First-principles data

When NaTaI6 (space group C2/m) (+2% biaxial strain in the (010) plane) is calculated with PET-MAD-S 1.6+D3(BJ) (machine-learned potential), the strain energy is 2.922 meV atom⁻¹ and the mean in-plane stress σ_∥ (positive = tensile) is 0.583 GPa. When K3AsP2 (space group C2/c) (+1.6% uniaxial strain along [100], other dimensions held) is calculated with vdW-DF, the strain energy is 0.803 meV atom⁻¹ and the uniaxial stress (tension positive) is 0.450 GPa. When In5GaN5As (space group Cm) (-2% biaxial strain in the (001) plane) is calculated with GFN1-xTB (tight binding), the strain energy is 4.548 meV atom⁻¹ and the mean in-plane stress σ_∥ (positive = tensile) is -2.067 GPa. When ScInPbCl6 (space group P312) (+1% uniaxial strain along [0001]) is calculated with DFT (PBEsol), the strain energy is 0.049 meV atom⁻¹ and the uniaxial stress (tension positive) is 0.088 GPa. We ran PET-OMat-S (machine-learned potential) on La4Ti3O12 (space group R-3) (+0.8% biaxial strain in the (0001) plane) and found that its strain energy is 1.606 meV atom⁻¹ and its mean in-plane stress σ_∥ (positive = tensile) is 2.534 GPa. We ran DFT (r2SCAN) on L12 NbRu3 (+2.4% uniaxial strain along [110]) (remark: doubtful) and found that its strain energy is 7.610 meV atom⁻¹. When Y2Au3Si (space group Pmm2) (+1% biaxial strain in the (100) plane) is calculated with DFT (PBEsol) (remark: doubtful), the strain energy is 3.472 meV atom⁻¹. We ran r2SCAN+SOC on Ag3CuSe2 (space group R32) (-1% biaxial strain in the (11-20) plane) and found that its strain energy is 1.141 meV atom⁻¹ and its mean in-plane stress σ_∥ (positive = tensile) is -0.878 GPa. When BaSiP2O8 (space group C2/m) (-1.6% biaxial strain in the (001) plane) is calculated with DFT (r2SCAN), the strain energy is 6.314 meV atom⁻¹ and the mean in-plane stress σ_∥ (positive = tensile) is -4.703 GPa. We ran DFT (r2SCAN) on Ga5Al2P3Sb4 (space group R3m) (+1% biaxial strain in the (0001) plane) and found that its strain energy is 2.082 meV atom⁻¹ and its mean in-plane stress σ_∥ (positive = tensile) is 1.391 GPa. When Ga5P3As2 (space group C2) (+2.25% shear strain between [010] and [001]) is calculated with DFT (PBEsol), the strain energy is 2.086 meV atom⁻¹ and the σ_shear is 1.414 GPa. When chalcopyrite-type ZnSnSb2 (+2.4% uniaxial strain along [110], other dimensions held) is calculated with DFT (PBEsol), the strain energy is 4.496 meV atom⁻¹ and the uniaxial stress (tension positive) is 1.894 GPa.